Calculated properties

TiN(100) (clean surface), reaction SiMe3Cl → SiC3H9* + Cl* (SiMe3Cl = chlorotrimethylsilane), 1.16 nm² supercell by r2SCAN+rVV10 (remark: its electronic state is in doubt) -> QTAIM charge of the reacting Ti atom at the transition state 1.87 e, QTAIM charge of the reacting N atom at the transition state -1.81 e, QTAIM charge of the reacting Si atom at the transition state 2.76 e, QTAIM charge of the reacting Cl atom at the transition state -0.76 e